Simulation summary

[ωB97M-V/SMD//B3LYP-D4] F⁻-mediated splitting of Ti(OH)₃-OTi(OH)₃ (TiO₂ model cluster) at its Ti–O bond under aqueous conditions, 3 further explicit waters, etchant at 1 mol/L, a path on which the metal first binds the new group (remark: this method missed its lab check; includes the metal's uptake of water; the metal may hold too few waters; forms with a further bridge, which can be much lower, were left out): electronic energy of TS2 (Ti-O bond cleavage) relative to the separated reactants = -72.5 kJ mol⁻¹, electronic energy of the product complex relative to the isolated reactants = -93.1 kJ mol⁻¹
[ωB97M-V/SMD//B3LYP-D4] Sn(CH₃)₂(OH)-OSn(OH)₂CH₃ cluster (model of a Sn-oxo resist) undergoing Sn-O bond cleavage by HF₂⁻ in aqueous solution, 3 further explicit waters, etchant at 1 mol/L, a path on which the metal first binds the new group (remark: this method missed its lab check; no saddle was found, so a constrained structure stands in for it; includes the metal's uptake of water; the metal may hold too few waters; forms with a further bridge, which can be much lower, were left out): electronic energy at the second saddle point (forming Sn···F bond) with the separated reactants taken as zero = -72.0 kJ mol⁻¹, ΔE_elec of TS4 (Sn–O cleavage) vs. separated reactants = -77.2 kJ mol⁻¹
[ωB97M-V/SMD//B3LYP-D4] the aqueous cleavage of the Si-Si bond of SiH2(SiH3)-SiH3 (a cluster model of silicon) by F⁻, 6 further explicit waters, etchant at 1 mol/L, associative path (remark: this method missed its lab check; no saddle was found, so a constrained structure stands in for it): electronic energy of TS2 (Si–Si bond cleavage) relative to separated reactants = 49.4 kJ mol⁻¹, ΔEel(TS3, Si–O formation) vs. separated reactants = 53.4 kJ mol⁻¹
[ωB97M-V/SMD//B3LYP-D4] Sn–O bond rupture upon HF₂⁻ attack on the Sn-silicate model compound Sn(OH)₃-OSi(OH)₃ in aqueous media, 3 further explicit waters, etchant at 1 mol/L, a path on which the metal first binds the new group (remark: this method missed its lab check; includes the metal's uptake of water; the metal may hold too few waters; forms with a further bridge, which can be much lower, were left out): electronic energy of the second transition state relative to the separated reactants (Sn-F forms and 2 H transfers) = -112.7 kJ/mol, electronic energy of IM2 (uncleaved, with a new non-water group attached to the metal) relative to the sum of the isolated reactant energies = -165.2 kJ mol⁻¹, TS3 electronic energy (Sn-O bond breaks, vs. free reactants) = -139.8 kJ mol⁻¹
[ωB97M-V/SMD//B3LYP-D4] Ga-As bond-breaking step in wet etching of GaAs (modeled by the Ga(OH)₂(H₂O)-AsH₂ cluster) by liquid water, 3 further explicit waters, in pure water, hydrolysis (remark: this method missed its lab check; includes the metal's uptake of water; the metal may hold too few waters): electronic energy of TS2 (Ga-As bond cleavage) relative to the separated reactants = -28.8 kJ mol⁻¹
[ωB97M-V/SMD//B3LYP-D4] aqueous cleavage of the Si-Sb bond of Si(OH)3-SbH2 (a cluster model of antimony-doped silicon) by F⁻, 3 further explicit waters, etchant at 1 mol/L, associative path (remark: this method missed its lab check; no saddle was found, so a constrained structure stands in for it): electronic energy of TS2 (Si-Sb bond cleavage) relative to the separated reactants = -61.2 kJ mol⁻¹